Calculated properties

formula & case & functional & remark & result \\
\hline
decomposition of SiHCl$_3$* to SiCl$_3$* + H* over silicon-terminated tetragonal MoSi$_2$(112) with preadsorbed bromine (6.5 atoms/nm²) & surface cell area 1.24 nm² & optB88-vdW//rev-vdW-DF2 & the same calculation in rev-vdW-DF2 missed its lab check on clean surfaces' barriers; the surface itself rearranges; the layer rearranges into a lower form than its reference; the layer has a lower arrangement that the search missed; counts from the reactant's rearranged layer; the top may be too high, as its layer is in a higher form than the reactant's & E$_a$ from the adsorbed reactant 1.65 eV \\
dissociation step *CCHC(CC)CC → *CCHCCC + *C2 on the (110) facet of RuAl terminated by both Al and Ru & - & optB88-vdW//rev-vdW-DF2 & the same calculation in rev-vdW-DF2 missed its lab check & E$_a$ from the adsorbed reactant 1.15 eV \\
Br-substituted TiO$_2$-terminated tetragonal SrTiO$_3$(001), initially bare, with 2.5 O per nm² each swapped for 2 Br & reaction O(surface) + 2 HBr(g) → 2 Br(surface) + H2O(g), 1.21 nm² surface cell & HSE06//r2SCAN+rVV10 & not checked against measurements; a rebuilt layer, which a real surface needn't reach & average reaction energy from zero to this coverage -1.81 eV; incremental reaction energy, averaged from 0.8 per nm² up to this coverage -1.71 eV \\
clean C54-TiSi$_2$(001) & Cl atom (in Cl4W; bonded to W, and to Ti of the surface; one of 4 alike) of reacted WCl5 (split into Cl4W (on Si and Ti) and Cl (on Ti)), adsorption density 0.64 nm⁻² & r2SCAN on r2SCAN+rVV10 geometries & the thin slab distorts; the surface is metastable, as it has a lower form; other products may be lower & initial-state Bader charge of Cl (no core hole) -0.64 e; Bader charge of Cl with the core hole (hole charge included) -0.05 e; increase in the adsorbate's Bader electron population with the core hole (an overestimate of the charge transfer) 0.61; difference between the highest and lowest initial-state Cl 2p3/2 shifts of like atoms 0.33 eV \\